Computed values

| formula | space group | case | method | E_f [eV] |
|---|---|---|---|---|
| CaYRh₂ | P4/mmm, No. 123 | neutral vacancy on the Ca sublattice, pure-element reservoirs, 32-atom supercell | PET-OMat-S (machine-learned potential) | 2.94 |
| Mg₆CoNiO₈ | P4/mmm, No. 123 | neutral vacancy on the O sublattice (next to 6 Mg), pure-element reservoirs, 32-atom supercell | DFT-PBEsol | 6.35 |
| Ba₂TiMoO₆ | I4/mmm, No. 139 | neutral vacancy on the O sublattice, pure-element reservoirs, 30-atom supercell | DFT-PBEsol | 5.80 |
| ScBiSb₂Te₆ | Cm, No. 8 | neutral vacancy on the Sb sublattice (site 1 of 2), pure-element reservoirs, 30-atom supercell | PET-OMat-S+D3(BJ) (machine-learned potential) | 1.60 |
| Sr₃In₈Sn₃ | C2/m, No. 12 | neutral vacancy on the In sublattice (5-fold site), pure-element reservoirs, 28-atom supercell | DFT-PBEsol | 0.26 |
| W4STe7 | Cm | neutral S interstitial, 24-atom cell, from the pure elements | r2SCAN+rVV10 | 1.40 |
| Ta₅C₂N₃ | Cm, No. 8 | neutral vacancy on the Ta sublattice (site 1 of 5), pure-element reservoirs, 30-atom supercell | DFT-PBEsol | 4.22 |
| CaAuBi | R-3m | neutral Bi vacancy, 24-atom cell, from the pure elements | DFT-PBEsol | 1.65 |